Computed values

optB86b-vdW gives hcp Pt [P63/mmc] a Fermi velocity averaged over the Fermi surface of 3.444 10⁵ m/s.
DFT (PBEsol) predicts that SrCaAg2 [P4/mmm, tetragonal] (remark: doubtful: the k-mesh, or the interpolation on it, may be too coarse) has a Fermi velocity averaged over the Fermi surface of 5.135 10⁵ m/s.
DFT (PBEsol) predicts that IrPt3 [Pm-3m, cubic] (in the unit cell of IrRh3) (remark: doubtful) has a Fermi velocity averaged over the Fermi surface of 4.037 10⁵ m/s.
r2SCAN meta-GGA gives MnIr2Ga [P4/mmm, tetragonal] (remark: doubtful) a Fermi velocity averaged over the Fermi surface of 2.950 10⁵ m/s.
DFT (PBEsol) gives ZrSn [Cmcm, orthorhombic] (remark: doubtful) a Fermi velocity averaged over the Fermi surface of 3.492 10⁵ m/s.
r²SCAN+SOC predicts that MoSi2 [P4/mmm, tetragonal] (in the unit cell of MoAl2) (remark: doubtful) has a Fermi velocity averaged over the Fermi surface of 7.011 10⁵ m/s.